Boltzmann equation in r²SCAN gives As4Os (C222_1, orthorhombic) a share of the lattice thermal conductivity that is tunnelling between modes at 300 K by the Boltzmann equation in r2SCAN of 0.56 %, a ratio of the best direction's lattice thermal conductivity to the worst's at 300 K by the Boltzmann equation in r2SCAN of 1.30, a lattice thermal conductivity in its worst direction at 300 K by the Boltzmann equation in r2SCAN of 11.09 W/(m K), a mean width of the phonons, as a share of their frequency, at 300 K by the Boltzmann equation in r2SCAN of 0.38 % and a mean lattice thermal conductivity in r2SCAN at 300 K of 12.3 W/(m K). Boltzmann equation in r²SCAN gives CuInSe4Si (I-4, tetragonal) a share of the lattice thermal conductivity that is tunnelling between modes at 300 K by the Boltzmann equation in r2SCAN of 1.45 %, a ratio of the best direction's lattice thermal conductivity to the worst's at 300 K by the Boltzmann equation in r2SCAN of 1.43, a lattice thermal conductivity in its worst direction at 300 K by the Boltzmann equation in r2SCAN of 4.39 W/(m K), a mean width of the phonons, as a share of their frequency, in r2SCAN at 300 K of 2.0 % and a mean lattice thermal conductivity in r2SCAN at 300 K of 5.02 W/(m K). Boltzmann equation in r²SCAN predicts that IInO6Sr (P-31c, trigonal) has a share of the lattice thermal conductivity that is tunnelling between modes at 300 K by the Boltzmann equation in r2SCAN of 3.85 %, a ratio of the best direction's lattice thermal conductivity to the worst's at 300 K by the Boltzmann equation in r2SCAN of 1.86, a lattice thermal conductivity in its worst direction at 300 K by the Boltzmann equation in r2SCAN of 3.26 W/(m K), a mean width of the phonons, as a share of their frequency, at 300 K by the Boltzmann equation in r2SCAN of 1.57 % and a mean lattice thermal conductivity in r2SCAN at 300 K of 5.1 W/(m K). Boltzmann equation in r²SCAN gives ordered AgGaSe0.5S1.5 (C2, monoclinic) a share of the lattice thermal conductivity that is tunnelling between modes at 300 K by the Boltzmann equation in r2SCAN of 14.94 %, a ratio of the best direction's lattice thermal conductivity to the worst's at 300 K by the Boltzmann equation in r2SCAN of 1.19, a lattice thermal conductivity in its worst direction at 300 K by the Boltzmann equation in r2SCAN of 0.72 W/(m K), a mean width of the phonons, as a share of their frequency, at 300 K by the Boltzmann equation in r2SCAN of 4.00 % and a mean lattice thermal conductivity at 300 K by the Boltzmann equation in r2SCAN of 0.79 W/(m K). Boltzmann equation in r²SCAN predicts that K3SbTe3 (P2_13, cubic) has a share of the lattice thermal conductivity that is tunnelling between modes at 300 K by the Boltzmann equation in r2SCAN of 33.03 %, a ratio of the best direction's lattice thermal conductivity to the worst's at 300 K by the Boltzmann equation in r2SCAN of 1.00, a lattice thermal conductivity in its worst direction at 300 K by the Boltzmann equation in r2SCAN of 0.24 W/(m K), a mean width of the phonons, as a share of their frequency, in r2SCAN at 300 K of 6.2 % and a mean lattice thermal conductivity in r2SCAN at 300 K of 0.239 W/(m K). Boltzmann equation in r²SCAN predicts that calcium metavanadate (C2/m, monoclinic) has a share of the lattice thermal conductivity that is tunnelling between modes at 300 K by the Boltzmann equation in r2SCAN of 10.81 %, a ratio of the best direction's lattice thermal conductivity to the worst's at 300 K by the Boltzmann equation in r2SCAN of 3.68, a lattice thermal conductivity in r2SCAN at 300 K in the worst direction of 1.87 W/(m K), a mean width of the phonons, as a share of their frequency, at 300 K by the Boltzmann equation in r2SCAN of 3.75 % and a mean lattice thermal conductivity at 300 K by the Boltzmann equation in r2SCAN of 4.06 W/(m K). Boltzmann equation in r²SCAN gives galaxite (manganese aluminate) a share of the lattice thermal conductivity that is tunnelling between modes at 300 K by the Boltzmann equation in r2SCAN of 4.00 % and a mean width of the phonons, as a share of their frequency, in r2SCAN at 300 K of 1.1 %. Boltzmann equation in r²SCAN predicts that stannite-type copper zinc germanium sulfide has a share of the lattice thermal conductivity that is tunnelling between modes at 300 K by the Boltzmann equation in r2SCAN of 2.00 %, a ratio of the best direction's lattice thermal conductivity to the worst's at 300 K by the Boltzmann equation in r2SCAN of 1.15, a lattice thermal conductivity in its worst direction at 300 K by the Boltzmann equation in r2SCAN of 8.49 W/(m K), a mean width of the phonons, as a share of their frequency, at 300 K by the Boltzmann equation in r2SCAN of 2.40 % and a mean lattice thermal conductivity in r2SCAN at 300 K of 9.3 W/(m K).